At the the study of adsorption in the RPA (on RPBE's orbitals and r2SCAN+rVV10's structures) level, the cubic GaP(110) surface (sites: 1) shows a ΔE_ads of NH₃ at the RPA level of -1.31 eV.